crystal  space group  theory  density of states within about 0.2 eV of the Fermi energy [states/eV per atom]  ⟨v$_F$⟩ [10⁵ m/s]
Au2Cu  P-3m1  PBEsol  0.283  11.47